Calculated properties

NbRh₄Pt₄ (I4/mmm, no. 139) was studied in r²SCAN, where its g(E_F) equals 0.81 per eV per atom. Within r²SCAN+U+rVV10, K₃Na₃VI₈ (R3̄m, no. 166) is found to have an average vanadium spin moment with its induced spin polarisation included of 3 μ_B. Within r²SCAN, Zr₂CuAl₃ (P6₃/mmc, no. 194) is found to have a g(E_F) of 0.48 per eV per atom. TiWN2 (P4/mmm) was studied in r²SCAN, where its reflectance at 450 nm equals 79 %, its reflectance at 550 nm equals 88 %, its reflectance at 633 nm equals 90 % and its reflectance at 650 nm equals 90 %. Within r²SCAN+rVV10, Rb₃CePu₃S₈ (R3̄m, no. 166) is found to have a Pu 5f electron count per atom (filled states) of 5.2, a DOS-weighted average of E − E_F over occupied Pu 5f states of -1.13 eV, a S 3p electron count per atom (filled states) of 4.7 and a DOS-weighted average of E − E_F over occupied S 3p states of -2.77 eV. La₂Mg₄PdAu (Amm2, no. 38) was studied in r²SCAN, where its g(E_F) equals 0.50 per eV per atom. Within r²SCAN+U, Ba4MgU3O12 (C2/m) is found to have a net spin moment of 0.2 Bohr magnetons per atom. Within r²SCAN, Y₃ScZn₄ (R3̄m, no. 166) is found to have a formation energy of -0.4 eV per atom. Ca₂Pd₅Al₂Sn (P4/mbm, no. 127) was studied in r²SCAN, where its g(E_F) equals 0.43 per eV per atom. Ti₄NbNi (P4/mmm, no. 123) was studied in r²SCAN, where its ρλ figure of merit along the worst transport axis equals 22.7 ×10⁻¹⁶ Ω m². La₂PtAu₃Ga₄ (P4̄m2, no. 115) was studied in r²SCAN, where its Au 5d electron count per atom (filled states) equals 9.5, its DOS-weighted average of E − E_F over occupied Au 5d states equals -5.31 eV, its Ga 4s electron count per atom (filled states) equals 1.2, its DOS-weighted average of E − E_F over occupied Ga 4s states equals -6.67 eV, its Ga 4p electron count per atom (filled states) equals 2.3 and its DOS-weighted average of E − E_F over occupied Ga 4p states equals -3.14 eV. Within HSE06, Rb₂LiCoH₆ (P3̄m1, no. 164) is found to have a calculated minimum direct band gap of 4.69 eV and a calculated band gap including spin-orbit coupling of 4.61 eV. Na2YWO4(PO4) (Ibca) was studied in r²SCAN, where its electron DOS mass m_de equals 4.4 mₑ, its electron effective density of states (Nc) at 300 K equals 2.3e+20 cm^-3, its splitting between the lowest and second-lowest conduction bands equals 0.00 eV, its m_h* equals 14 mₑ, its valence band DOS mass equals 14 mₑ and its 300 K effective density of valence-band states N_V equals 1.3e+21 cm^-3. RbKAs₃ (Fmmm, no. 69) was studied in r²SCAN+rVV10, where its electron effective mass along [100] equals 0.30 mₑ, its effective electron mass in the c direction equals 1.2 mₑ and its electron effective mass along b equals 2.2 mₑ. Fr₃Am(PO₄)₂ (P3̄m1, no. 164) was studied in r²SCAN, where its Am 6d electron count per atom (filled states) equals 1.3, its occupied Am 6d band center relative to the valence band maximum equals -5.33 eV, its Am 5f electron count per atom (filled states) equals 6.2, its occupied Am 5f band center relative to the valence band maximum equals -0.53 eV, its P 3p electron count per atom (filled states) equals 1.1 and its occupied P 3p band center relative to the valence band maximum equals -6.28 eV. Within r²SCAN, HfZrGe2O8 (I-4m2) is found to have a C11 of 383 GPa, a C12 of 83.1 GPa, a C13 of 148 GPa, a C33 of 454 GPa, a C44 of 93.2 GPa and a C66 of 41.5 GPa. Within r²SCAN, Ti2AlSb3 (P-4m2) is found to have a formation energy of -0.4 eV per atom. Within r²SCAN+rVV10, TlTmGeCl₆ (P312, no. 149) is found to have a formation energy of -1.8 eV per atom. Within r²SCAN, Pr3Cu4Sn4 (Immm) is found to have a g(E_F) of 0.21 per eV per atom. YPt₅Al₂ (I4/mmm, no. 139) was studied in r²SCAN, where its g(E_F) equals 0.20 per eV per atom. Within r²SCAN, Au₅In₂Ga (P1, no. 1) is found to have a mean atomic volume of 20 Å³ per atom. Within r²SCAN, RbCu3Sc2S5 (Cmcm) is found to have a conduction-band effective mass of 1.40 mₑ. Mg₄Zn₂Ga₅ (P2/m, no. 10) was studied in r²SCAN, where its plasma frequency equals 7.69 eV, its RMS Fermi velocity equals 11.3 ×10⁵ m/s, its bulk resistivity × electron mean free path equals 9.90 ×10⁻¹⁶ Ω m², its ħω_p,min equals 6.88 eV, its max. plasma freq. equals 8.62 eV and its best-axis ρλ equals 8.24 ×10⁻¹⁶ Ω m². VRu (Pmma, no. 51) was studied in r²SCAN, where its N_3d(E_F) of V in states/(eV·V atom) equals 0.52 and its N_4d(E_F) of Ru in states/(eV·Ru atom) equals 0.24. Sr₃Zn₃Ga₈ (Immm, no. 71) was studied in r²SCAN, where its wavelength at the reflectance minimum equals 630 nm and its reflectance at the local minimum of the reflection spectrum equals 61 %. Within r²SCAN, NiZn₅ (P6̄2m, no. 189) is found to have an interband part of Im ε(ω) at a photon energy of 3 eV of 17 and an interband part of Im ε(ω) at a photon energy of 5 eV of 6.4. Ba11InAs9 (Iba2) was studied in HSE06, where its calculated minimum direct band gap equals 1.53 eV and its calculated band gap including spin-orbit coupling equals 1.48 eV. LaTiGe3 (P63/mmc) was studied in r²SCAN, where its N_5d(E_F) of La in states/(eV·La atom) equals 0.15, its N_4f(E_F) of La in states/(eV·La atom) equals 0.081, its N_3d(E_F) of Ti in states/(eV·Ti atom) equals 0.55, its N_4s(E_F) of Ge in states/(eV·Ge atom) equals 0.017 and its N_4p(E_F) of Ge in states/(eV·Ge atom) equals 0.12. CsCrP₂Se₇ (C2, no. 5) was studied in r²SCAN+rVV10, where its closest P–Se contact distance equals 2.18 Å, its closest Cr–Se contact distance equals 2.54 Å and its closest Cs–Se contact distance equals 3.59 Å. SrMg₂Au₂Ge₂ (R3̄m, no. 166) was studied in r²SCAN, where its absolute value of the nuclear quadrupole coupling constant of magnesium equals 2.74 MHz, its highest pure quadrupole resonance frequency of magnesium equals 0.821 MHz, its V_zz(Ge) equals 2.33 ×10²¹ V/m², its EFG asymmetry (Ge) equals 0.00, its absolute value of the nuclear quadrupole coupling constant of germanium equals 11.0 MHz and its highest pure quadrupole resonance frequency of germanium equals 1.84 MHz. Rb4HCl2F (P2/m) was studied in r²SCAN+rVV10, where its energy separation between the two highest valence bands equals 1.85 eV. C₉H₈N₄ (P2₁, no. 4) was studied in r²SCAN+rVV10, where its electron DOS mass m_de equals 9.2 mₑ, its electron effective density of states (Nc) at 300 K equals 7e+20 cm^-3, its splitting between the lowest and second-lowest conduction bands equals 0.00 eV, its m_h* equals 4.6 mₑ, its valence band DOS mass equals 14 mₑ and its 300 K effective density of valence-band states N_V equals 1.3e+21 cm^-3.